crystal	symmetry	functional	remark	E$_{mix}$ (ref. BN and AlN, both P$\bar{6}$m2) [meV per atom]
AlBN2	Amm2	rev-vdW-DF2	doubtful: the cell and its end members may not have kept one structure	208.1